Simulation summary

We ran PBEsol on HSE06 geometries on a Hᵢ-Oᵢ pair in 4H-SiC (4H polytype, charge 0, spin 1/2, about C1 symmetry, nucleus: C with 4 Si at 1.89 Å, 3.62 Å from the atom with the most spin) (remark: this charge is never the stable one) and found that its isotropic ¹³C hyperfine coupling a is 34.5 MHz, its axial ¹³C hyperfine coupling b (A∥ = a + 2b) is 0.14 MHz and its net spin on the atom (in its Voronoi cell) is 0.006 electrons.